polar o-Hf₀.₅Zr₀.₅O₂ with 6.25% of the cations replaced by Er and 1.56% of the O sites left vacant as compensation, (111) film, +2% biaxial strain, Hf₁₅Zr₁₅Er₂O₆₃ SQS cell, homogeneous polarization switching via the tetragonal phase by r2SCAN+rVV10 (remark: not checked against measurements) => switching barrier 32.1 meV per formula unit, energy of the reversed state relative to the start, with the dopants left in place 9.3 meV per formula unit, spontaneous polarization (half the charge switched along c) 43.5 μC/cm², spontaneous polarization (normal to the film) 24.7 μC/cm²
wurtzite Al0.75Sc0.25N with Mg on 4.17% of the cation sites and Si on 4.17% of the cation sites, stress-free, one quasi-random Al32Sc12Si2Mg2N48 cell, uniform polarization reversal through the layered hexagonal structure by LDA (remark: not checked against measurements) => switching barrier 84.2 meV per formula unit, energy of the reversed state relative to the start, with the dopants left in place 8.3 meV per formula unit, spontaneous polarization (half the charge switched along c) 116.0 μC/cm²
wurtzite ZnO with Na on 16.7% of the cation sites and B on 16.7% of the cation sites, stress-free, one quasi-random Zn32Na8B8O48 cell, lowest unconstrained path found for polarization reversal in 48 formula units by r2SCAN+rVV10 (remark: not checked against measurements) => switching barrier 64.2 meV per formula unit
Na-In co-doped wurtzite ZnO with 25% Na and 25% In on the cation sites, stress-free, single Zn₂₄Na₁₂In₁₂O₄₈ special quasirandom structure, collective polarization reversal through the hexagonal-BN-like intermediate by PBEsol (remark: not checked against measurements) => switching barrier 26.5 meV per formula unit, energy of the reversed state relative to the start, with the dopants left in place -4.8 meV per formula unit
Mg-Hf co-doped wurtzite AlN with 16.7% Mg and 16.7% Hf on the cation sites, film orientation (0001), +3% biaxial strain, single quasi-random Al₃₂Mg₈Hf₈N₄₈ supercell, lowest unconstrained path located for switching 48 formula units by LDA (remark: not checked against measurements) => switching barrier 41.7 meV per formula unit
Be-Si co-doped wurtzite AlN with 8.33% Be and 8.33% Si on the cation sites, zero pressure, single Al₄₀Be₄Si₄N₄₈ SQS realization, lowest switching path found with all atoms free to move independently, 48 f.u. by PBEsol (remark: not checked against measurements) => switching barrier 77.0 meV per formula unit
Be-Sn co-doped wurtzite AlN with 12.5% Be and 12.5% Sn on the cation sites, stress-free, single Al₃₆Be₆Sn₆N₄₈ special quasirandom structure, collective polarization reversal through the hexagonal-BN-like intermediate by r2SCAN+rVV10 (remark: not checked against measurements) => switching barrier 275.3 meV per formula unit, energy of the reversed state relative to the start, with the dopants left in place -2.5 meV per formula unit, spontaneous polarization (half the charge switched along c) 133.2 μC/cm²
wurtzite Al0.75Sc0.25N with Zn on 4.17% of the cation sites and Hf on 4.17% of the cation sites, stress-free, one quasi-random Al32Sc12Hf2Zn2N48 cell, uniform polarization reversal through the layered hexagonal structure by HSE06 on r2SCAN+rVV10 geometries (remark: not checked against measurements) => switching barrier 96.8 meV per formula unit